{"formula": "ZnBeTe₂", "sg": "P4̄m2", "xc": "an independent-particle absorption spectrum (r2SCAN+rVV10, shifted to HSE06's gap)", "theoretical optical absorption edge minus bandgap [eV]": 0.54, "birefringence value (Δn) at λ = 589 nm": 0.017, "index of refraction at 589 nm": 2.88}